Simulation summary

PBEsol gives Al7GaP8 (R3m, No. 160) (biaxially strained by +1% in the (11-20) plane) a calculated band gap of 1.30 eV.
LDA predicts that AlBN2 (Pmm2) (at 2 GPa) has an electron effective mass of 0.51 electron masses.
PBE+D3(BJ) gives InLiBr2I2 (P2/m, No. 10) a formation energy of -1.18 eV per atom.
LDA predicts that a 2D sheet of SnSSe has a mean in-plane Young's modulus of the sheet of 67.92 N/m.
PBE0 predicts that In6As5Sb (P3m1, No. 156) (biaxially strained by -1.5% in the (11-20) plane) (remark: doubtful: the step to a band edge, which was taken from another method's bands, may not hold here) has a calculated smallest direct gap of 0.465 eV.
r²SCAN gives a 2D sheet of Al4Te2SeS (remark: doubtful) an ionization energy of 5.22 eV.
HSE06@PBE predicts that hafnium(IV) chloride (P2/c, No. 13) (applied [010]–[001] shear of +2.25%) has a calculated smallest direct gap of 5.412 eV.
PBEsol gives HfSiC2 (Pmm2, No. 25) a volume of 12.3 Å³ per atom.
r2SCAN+rVV10 predicts that Sn3GeSe4 (Pm) (-0.5% biaxial strain in the (001) plane) has a calculated band gap of 0.68 eV.
HSE03 predicts that LaYCl6 (P-6, No. 174) (biaxially strained by +1% in the (0001) plane) has a calculated band gap of 5.22 eV.
r²SCAN predicts that FeMg2As2O8 (P2_1/c, No. 14) has a largest spin moment on one atom of 3.680 μB.
PET-OMAD-S+D3(BJ) (machine-learned potential) gives GaInTe2 (P6_3mc, No. 186) (remark: without LO-TO splitting) a highest zone-center phonon of 250 cm⁻¹.
PBEsol gives ZnCoAsBr (R3m, No. 160) a formation energy of -0.10 eV per atom.
PBE gives AlGaIn2O6 (P-6m2, No. 187) (biaxially strained by -4.5% in the (0001) plane) a calculated smallest direct gap of 2.259 eV.
GFN1-xTB (tight binding) gives Al4P3As (P-4m2) (remark: without LO-TO splitting) a highest zone-center phonon of 421 cm⁻¹.
PBE gives rock-salt ZnTe (Fm-3m) a density of states within about 0.2 eV of the Fermi level of 0.493 states/eV per atom and a mean Fermi velocity of 6.653 10⁵ m/s.
PBE gives Si5C3Ge2 (R3m, No. 160) a lattice constant a of 3.286 Å, a lattice constant c of 44.53 Å, a density of 3.849 g/cm³, a mean distance to the nearest neighbour of 2.002 Å, a shortest distance from C to its first shell of neighbours of 1.898 Å and a longest distance from C to its first shell of neighbours of 1.981 Å.
PBEsol gives Si4C3Ge (Cm, No. 8) ([100] axis strained uniaxially by -1.5%) a density of states within about 0.2 eV of the Fermi level of 0.146 states/eV per atom, an energy relative to the unstrained cell of 2.603 meV/atom and a uniaxial stress, positive in tension of -4.346 GPa.
r2SCAN+rVV10 gives MoWS3Se (Cm, No. 8) (biaxially strained by -1.5% in the (100) plane) a hole mass (harmonic mean over directions) of 0.771 m_e.
PBE+D3(BJ) predicts that NbReS3Se (P3m1) has a volume of 18.5 Å³ per atom.
PBEsol gives PbGeCSi (P3m1, No. 156) (biaxially strained by -3.6% in the (0001) plane) an energy relative to the unstrained cell of 35.18 meV/atom and a mean in-plane stress, positive in tension of -8.168 GPa.
PBEsol predicts that KNbO3 (Amm2) (started as Pm) has an energy relative to the Pm-3m structure of -5.94 meV/atom.
PET-OMAD-S (machine-learned potential) predicts that SnZnTi6 (P-6m2, No. 187) ((11-20)-plane biaxial strain: +1%, cell clamped out of plane) has an energy relative to the unstrained cell of 2.709 meV/atom and a mean in-plane stress, positive in tension of 2.539 GPa.
PBE gives Co12Mn5Ca2 (R-3m, No. 166) a largest spin moment on one atom of 1.320 μB.